Computed values

r2SCAN gives a Ga atom (bonded to 5 O; 2.54 Å from the defect) at interstitial H (charge -1; as a hydroxyl; nearest metals Ga at 2.5 Å, In at 2.6 Å, Zn at 2.8 Å, Zn at 2.9 Å and In at 3.1 Å) in amorphous InGaZnO<sub>4</sub> (a-InGaZnO<sub>4</sub>) (remark: such values missed their lab check; a learned potential made the glass; it may ionize in a larger cell; metals trap two of the electrons, and in HSE06 such forms are almost never as stable as charge +1) a gallium-71 quadrupolar coupling C_Q of -18.6 MHz and an EFG asymmetry parameter η of 0.54.

r2SCAN + Landauer transport gives Al at the Σ9 (114)[1-10] symmetric tilt grain boundary in bcc Mo (substituting for Mo, 2.37 solute atoms per nm²) (remark: this method missed its lab check on pure metals' clean boundaries; may not be converged) an impurity-induced excess boundary resistance (resistance × area) of -0.011 fΩ m², a RA of 0.880 fΩ m², a mean electron reflectance of 52.0 % and a Landauer–Büttiker conductance per unit area of 0.5906 ×10¹⁵ S/m².